[r2SCAN] LuFeNi4 (space group P-6m2, no. 187): crystallographic density D_x = 9.68 g/cm3, ΔE vs. competing phases = 72 meV per atom, cohesive energy = 4.83 eV per atom, density of states at the Fermi energy = 0.75 per eV per atom
[r²SCAN+rVV10] PtSi2As2 (space group Cc, no. 9): crystallographic density D_x = 7.27 g/cm3, cohesive energy = 4.72 eV per atom, density of states at the Fermi energy = 0.024 per eV per atom
[r2SCAN] CaWN2 (space group P63/mmc, no. 194): crystallographic density D_x = 9.32 g/cm3, cohesive energy = 6.00 eV per atom
[r2SCAN] Ca2PtRhO6 (space group P21/c): crystallographic density D_x = 7.00 g/cm3, cohesive energy = 5.09 eV per atom
[r²SCAN+rVV10] MoO3 (space group Cmcm, no. 63), ISPIN = 1: crystallographic density D_x = 4.23 g/cm3, cohesive energy = 5.71 eV per atom; vs observed: MoO3 (orthorhombic layer structure, Pbnm, Pnma): density 4.709 g/cm³ (298 K, from lattice parameters); MoO3 (rhombic, Pnma): cohesive energy 5.5367 eV per atom (0 K)
[r2SCAN] CsK3B12H32 (space group Pmm2): crystallographic density D_x = 1.39 g/cm3, ΔE vs. competing phases = 58 meV per atom, cohesive energy = 3.43 eV per atom
[PBE] YV2Si2 (space group I4/mmm, no. 139): crystallographic density D_x = 4.93 g/cm3, ΔE vs. competing phases = 41 meV per atom, cohesive energy = 5.45 eV per atom, density of states at the Fermi energy = 0.43 per eV per atom
[r²SCAN+U] Ac2NiFeO6 (space group Fm-3m, no. 225): crystallographic density D_x = 9.01 g/cm3, ΔE vs. competing phases = 6 meV per atom, density of states at the Fermi energy = 0.10 per eV per atom
[PBE] K2HgF6 (space group Fm-3m): crystallographic density D_x = 3.94 g/cm3, ΔE vs. competing phases = -34 meV per atom, cohesive energy = 2.77 eV per atom
[r2SCAN] Na2Ga3H11 (space group Pm, no. 6): crystallographic density D_x = 1.99 g/cm3, ΔE vs. competing phases = 39 meV per atom, cohesive energy = 2.36 eV per atom
[PBE] Ir2CdB2 (space group Fddd): crystallographic density D_x = 12.16 g/cm3, cohesive energy = 5.78 eV per atom, density of states at the Fermi energy = 0.14 per eV per atom
[PBE] Ba5Te4S (space group R-3m, no. 166): crystallographic density D_x = 4.90 g/cm3, ΔE vs. competing phases = 20 meV per atom, cohesive energy = 4.08 eV per atom
[r²SCAN+rVV10] InSnTe (space group R-3m, no. 166): crystallographic density D_x = 5.58 g/cm3, ΔE vs. competing phases = 16 meV per atom, cohesive energy = 3.15 eV per atom
[r2SCAN] Sr5Ge3 (space group I4/mcm, no. 140): crystallographic density D_x = 4.14 g/cm3, ΔE vs. competing phases = 7 meV per atom, cohesive energy = 3.24 eV per atom, density of states at the Fermi energy = 0.25 per eV per atom
[r²SCAN+rVV10] RbFeN (space group P4/nmm, no. 129): crystallographic density D_x = 4.03 g/cm3, ΔE vs. competing phases = 58 meV per atom, cohesive energy = 3.61 eV per atom, density of states at the Fermi energy = 0.42 per eV per atom
[r2SCAN] NiPd (space group Fd-3m, no. 227): crystallographic density D_x = 10.53 g/cm3, ΔE vs. competing phases = 85 meV per atom, cohesive energy = 4.31 eV per atom, density of states at the Fermi energy = 1.26 per eV per atom
[optB86b-vdW] CsAgS (space group Cmcm, no. 63): crystallographic density D_x = 4.67 g/cm3
[r2SCAN] LiNiI3 (space group R3c): crystallographic density D_x = 5.23 g/cm3, cohesive energy = 2.67 eV per atom
[r²SCAN+rVV10] AgPbCl3 (space group R3c, no. 161): crystallographic density D_x = 5.17 g/cm3, ΔE vs. competing phases = 51 meV per atom, cohesive energy = 3.14 eV per atom
[r2SCAN] BaPbUO6 (space group Cmcm, no. 63): crystallographic density D_x = 8.23 g/cm3, ΔE vs. competing phases = 157 meV per atom, cohesive energy = 5.50 eV per atom, density of states at the Fermi energy = 0.05 per eV per atom
[r²SCAN+rVV10] HfGeF8 (space group Cccm, no. 66): crystallographic density D_x = 5.06 g/cm3, ΔE vs. competing phases = 14 meV per atom, cohesive energy = 5.12 eV per atom
[r2SCAN] KHg4As3 (space group R-3m): crystallographic density D_x = 8.02 g/cm3, ΔE vs. competing phases = 128 meV per atom, cohesive energy = 1.48 eV per atom, density of states at the Fermi energy = 0.165 per eV per atom
[PBE] ThO (space group Fm-3m): crystallographic density D_x = 12.44 g/cm3, ΔE vs. competing phases = 300 meV per atom, cohesive energy = 7.31 eV per atom, density of states at the Fermi energy = 0.43 per eV per atom
[r2SCAN] K3AsS4 (space group I-43m, no. 217): crystallographic density D_x = 2.36 g/cm3
[r²SCAN+U] CrCl2 (space group I41/amd): crystallographic density D_x = 2.83 g/cm3, ΔE vs. competing phases = -88 meV per atom; vs observed: CrCl2 (orthorhombic, Pnnm): density 2.878 g/cm³
[r²SCAN+U] V5Si2O13 (space group P1, no. 1): crystallographic density D_x = 4.09 g/cm3
[PBE] SrMgSi (space group P4/nmm, no. 129): crystallographic density D_x = 2.99 g/cm3, ΔE vs. competing phases = -78 meV per atom, cohesive energy = 2.96 eV per atom, density of states at the Fermi energy = 0.06 per eV per atom
[r2SCAN] CsNiO3 (space group P63/mmc, no. 194): crystallographic density D_x = 4.77 g/cm3, cohesive energy = 3.79 eV per atom, density of states at the Fermi energy = 0.646 per eV per atom
[r2SCAN] Li2ZnGeS4 (space group I-4, no. 82): crystallographic density D_x = 2.91 g/cm3, ΔE vs. competing phases = -22 meV per atom, cohesive energy = 3.58 eV per atom; vs observed: Li2ZnGeS4 (α, orthorhombic): density 2.922 g/cm³ (X-ray density)
[r2SCAN] Gd2CoGa3 (space group P6/mmm, no. 191): crystallographic density D_x = 8.12 g/cm3, cohesive energy = 4.10 eV per atom, density of states at the Fermi energy = 0.512 per eV per atom
[r²SCAN+rVV10] VSI (space group P21/m, no. 11): crystallographic density D_x = 4.54 g/cm3, ΔE vs. competing phases = 30 meV per atom, cohesive energy = 4.13 eV per atom
[r²SCAN+rVV10] Y2NBr2 (space group P-3m1, no. 164): crystallographic density D_x = 5.25 g/cm3, ΔE vs. competing phases = -17 meV per atom, cohesive energy = 5.29 eV per atom, density of states at the Fermi energy = 0.29 per eV per atom